{"compound": "Si53As", "space_group": "F-43m", "method": "hybrid DFT (HSE06)", "theoretical E_g [eV]": 0.0}
{"compound": "Cs2PtSe2", "space_group": "Immm", "method": "G0W0 with spin-orbit coupling", "theoretical E_g [eV]": 2.3}
{"compound": "SrAg2GeSe4", "space_group": "I222", "method": "r2SCAN+rVV10", "theoretical E_g [eV]": 0.2}
{"compound": "BiIrS", "space_group": "P213", "method": "hybrid DFT (HSE06)", "theoretical E_g [eV]": 1.5}